The band of the antisymmetric Ti-O stretch of O bonded to three Ru and Ti (mixed with the Ru-O stretch of O bonded to three Ru and Ti; one mode per cell) at the reacting site after the step TiCl4 → TiCl3* + Cl* on Ru(0001), with a quarter layer of O in hcp hollows (2×2) (1.0 nm² cell) was studied in rev-vdW-DF2 (remark: the product may have lower forms), where its bond length averaged over the stretching bonds equals 1.882 Å.
Within r2SCAN+rVV10, the band of the antisymmetric C-H stretch of CH3 bonded to Si (4 modes per cell) at the reacting site after the step O-H* + SiMe3(NC4H8) → O-SiMe2(NC4H8)* + CH4 on low-cristobalite SiO2(101) (single-silanol coverage: 4.9 nm⁻²) (slab model with a cell area of 1.6 nm²) (remark: the product may have lower forms) is found to have a bond length averaged over the stretching bonds of 1.094 Å and a k∥ (Cartesian, interatomic, along the bond) of 30.2 eV/Å².
The band of the Hf-O stretch of OH bonded to Hf (mixed with the bend of OH bonded to Hf; 2 modes per cell) at the reacting site before the step O-H* + HfCl4 → O-HfCl3* + HCl on amorphous HfO2 surface model (OH coverage = 6.7 nm⁻²) (slab model with a cell area of 1.2 nm²) was studied in rev-vdW-DF2 (remark: one small patch, and a learned potential made the glass), where its bond length averaged over the stretching bonds equals 2.023 Å.
Within DFT-PBEsol, the band of the Ge-H stretch of GeH bonded to three Ge (one mode per cell) at the reacting site before the step Ge-H* + Hf(NEtMe)4 → Ge-NEtMe* + HfH(NEtMe)3 on Ge(100)-(2×1), with one H on each dimer atom (1.3 nm² cell) is found to have a bond length averaged over the stretching bonds of 1.549 Å.
The band of the Si-O stretch of O bonded to Ga and Si (one mode per cell) at the reacting site before the step O-H* + O-SiH2(NEt2)* → (O)2SiH2* + HNEt2 (earlier: SiH2(NEt2)2 binds at O-H and loses NEt2 as HNEt2) on amorphous InGaZnO4 with 6.9 OH per nm² (1.2 nm² cell) was studied in rev-vdW-DF2 (remark: one small patch, and a learned potential made the glass), where its bond length averaged over the stretching bonds equals 1.639 Å.
Within rev-vdW-DF2, the band of the symmetric Rh-O stretch of O bonded to C and three Rh (mixed with the skeletal bend at Rh bonded to O and 9 Rh; one mode per cell) at the reacting site before the step OMe* + H* → MeOH (earlier: MeOH dissociates at a bond to H) on bare Rh(111) (1.0 nm² cell) is found to have a bond length averaged over the stretching bonds of 2.143 Å.
The band of the antisymmetric Si-C stretch of CH3 bonded to Mo and Si (one mode per cell) at the reacting site after the step SiMe3(NMe2) → SiMe3* + NMe2* on pristine Mo(110) slab (slab model with a cell area of 1.1 nm²) was studied in rev-vdW-DF2 (remark: the product may have lower forms), where its bond length averaged over the stretching bonds equals 1.932 Å.
Within r2SCAN+rVV10, the band of the Ge-H stretch of GeH3 bonded to Ge (one mode per cell) at the reacting site after the step Ge2H6(g) → GeH3* + GeH3* (at two bonded surface atoms (bare Si and bare Ge)) on otherwise H-saturated Si(110) surface (slab model with a cell area of 1.3 nm²) (remark: the product may have lower forms) is found to have a bond length averaged over the stretching bonds of 1.524 Å and a k∥ (Cartesian, interatomic, along the bond) of 16.1 eV/Å².
Within r2SCAN+rVV10, the band of the antisymmetric Si-N stretch of NH2 bonded to two Si (one mode per cell) at the reacting site before the step N-MoF5* + N2H4 → N-MoF4(NHNH2)* + HF (earlier: MoF6 binds at N-H and loses F as HF; one surface proton had also moved) on (0001) surface of β-Si3N4 bearing 6.0 NH2 and 6.0 NH per square nanometer (slab model with a cell area of 1.5 nm²) is found to have a bond length averaged over the stretching bonds of 1.825 Å and a k∥ (Cartesian, interatomic, along the bond) of 9.7 eV/Å².
Within rev-vdW-DF2, the band of the O-H stretch of hydrogen-bonded OH bonded to two Al and Hf (2 modes per cell) at the reacting site before the step O-H* + O-Hf(OH)3* → (O)2Hf(OH)2* + H2O (earlier: HfCl4 binds at O-H and loses Cl as HCl, then H2O replaces the grafted group's Cl with OH, releasing HCl (three times)) on (0001)-oriented α-Al2O3 with a hydroxylated surface (15.3 bridging OH sites/nm²) (slab model with a cell area of 1.4 nm²) is found to have a bond length averaged over the stretching bonds of 0.995 Å.
Within r2SCAN+rVV10, the band of the symmetric La-F stretch of F bonded to two La (mixed with the antisymmetric La-F stretch of F bonded to four La; antisymmetric La-F stretch of F bonded to three La; one mode per cell) on fluorinated hexagonal La2O3(0001), with 15.0 F per nm² (slab model with a cell area of 1.2 nm²) (remark: one of several forms of this termination) is found to have a bond length averaged over the stretching bonds of 2.321 Å and a k∥ (Cartesian, interatomic, along the bond) of 5.3 eV/Å².
The band of the symmetric C-H stretch of CH3 bonded to Si (3 modes per cell) at the reacting site after the step O-H* + SiMe3(NMe2) → O-SiMe3* + HNMe2 on hydroxylated m-ZrO2(001) with 7.5 bridging OH/nm² (slab model with a cell area of 1.1 nm²) was studied in DFT-PBEsol (remark: the product may have lower forms), where its bond length averaged over the stretching bonds equals 1.104 Å.
Within DFT-PBEsol, the band of the antisymmetric Ir-N stretch of NH2 bonded to two Ir (2 modes per cell) at the reacting site after the step N2H4 → NH2* + NH2* (N2H4 dissociates at its N-N bond) on pristine Ir(111) slab (slab model with a cell area of 1.0 nm²) (remark: the product may have lower forms) is found to have a bond length averaged over the stretching bonds of 2.081 Å.
Within DFT-PBEsol, the band of the Mo-O stretch of O bonded to Mo and W (one mode per cell) at the reacting site after the step MoOCl4 → MoOCl3* + Cl* on pristine W(110) slab (slab model with a cell area of 1.1 nm²) (remark: the product may have lower forms) is found to have a bond length averaged over the stretching bonds of 1.945 Å.
The band of the Al-N stretch of NH2 bonded to Al (one mode per cell) at the reacting site after the step N-H* + SiMe3(NMe2) → N-SiMe3* + HNMe2 on AlN(10-10) surface with each top-layer Al capped by one NH2 and each top-layer N by one H (slab model with a cell area of 0.9 nm²) was studied in rev-vdW-DF2 (remark: the product may have lower forms), where its bond length averaged over the stretching bonds equals 1.843 Å.
The band of the Mo-Cl stretch of Cl bonded to Mo and Ti (mixed with the motion of the slab's own bonds; 2 modes per cell) at the reacting site after the step MoO2Cl2 → MoO2Cl* + Cl* on TiN(100), clean surface (slab model with a cell area of 1.2 nm²) was studied in rev-vdW-DF2 (remark: the product may have lower forms), where its bond length averaged over the stretching bonds equals 2.403 Å.
Within r2SCAN+rVV10, the band of the symmetric Si-C stretch of CH3 bonded to Si (one mode per cell) at the reacting site after the step SiMe3(NMe2) → SiMe3* + NMe2* on GaAs(110), clean surface (slab model with a cell area of 1.4 nm²) (remark: the product may have lower forms) is found to have a bond length averaged over the stretching bonds of 1.866 Å and a k∥ (Cartesian, interatomic, along the bond) of 14.6 eV/Å².